Simulation summary

SrCaAu2As2 in Imm2 by HSE (remark: doubtful: it includes the strain energy of another functional's geometry) → mixing energy relative to SrAuAs and CaAuAs in the P63/mmc structure 8.170 meV/atom
ordered Sr0.75Ca0.25AuAs in C2/m, no. 12 by r²SCAN (remark: doubtful: the cell and its end members may not have kept one structure) → mixing energy relative to SrAuAs and CaAuAs in the P63/mmc structure 4.265 meV/atom